Simulation summary

Ga₂PbSe₂Te₂ [Cccm] was studied in HISS, where its theoretical smallest direct gap equals 2.267 eV and its hole mass (harmonic mean over directions) equals 0.465 m_e.

Within WC, hematophanite (Fe₃Pb₄O₈Cl) (P = 12 GPa) is found to have a net magnetic moment of 0.71 μB/atom.